crystal  symmetry  system  functional  remark  result
MoWO6  P4mm, tetragonal  O_i (q = 0) defect, 32-atom cell  DFT (PBE)  -  net μ_spin per cell 2 μ_B
GeSi2N4  P21/m  neutral N vacancy (site 2 of 4), 28-atom cell  vdW-DF-cx  doubtful  net μ_spin per cell 0.500 μ_B; maximum spin magnetic moment on a single atom 0.125 μ_B
GaAlNP  R3m  neutral Al vacancy, 28-atom cell  DFT (PBE)  doubtful  net μ_spin per cell 0.483 μ_B; maximum spin magnetic moment on a single atom 0.073 μ_B
SnSiO4  P21, monoclinic  F_O defect (site 3 of 8), 1 in 16  PBE+D3  doubtful  net μ_spin per cell 0.397 μ_B; maximum spin magnetic moment on a single atom 0.098 μ_B